Crystal & Space group & Theory & Result \\
\hline
Ca2TiPt3Ge4 & No. 115 & r2SCAN & interband part of Im ε(ω) at a photon energy of 0.5 eV 64; interband part of Im ε(ω) at a photon energy of 0.75 eV 38; interband part of Im ε(ω) at a photon energy of 1 eV 26; interband part of Im ε(ω) at a photon energy of 1.25 eV 21; interband part of Im ε(ω) at a photon energy of 1.5 eV 18; interband part of Im ε(ω) at a photon energy of 2 eV 21 \\
Sc2CoGa8 & No. 123 & r2SCAN & interband part of Im ε(ω) at a photon energy of 0.5 eV 40; interband part of Im ε(ω) at a photon energy of 0.75 eV 36; interband part of Im ε(ω) at a photon energy of 1 eV 36; interband part of Im ε(ω) at a photon energy of 1.25 eV 39; interband part of Im ε(ω) at a photon energy of 1.5 eV 30; interband part of Im ε(ω) at a photon energy of 2 eV 35 \\
Mg8Ag2Sn & C2/m & r2SCAN & interband part of Im ε(ω) at a photon energy of 3 eV 6.1; interband part of Im ε(ω) at a photon energy of 5 eV 1.2 \\
ThGeSe & I4/mmm & r2SCAN & interband part of Im ε(ω) at a photon energy of 0.5 eV 20; interband part of Im ε(ω) at a photon energy of 0.75 eV 3.5; interband part of Im ε(ω) at a photon energy of 1 eV 1.4; interband part of Im ε(ω) at a photon energy of 1.25 eV 3.9; interband part of Im ε(ω) at a photon energy of 1.5 eV 7.5; interband part of Im ε(ω) at a photon energy of 2 eV 7.0 \\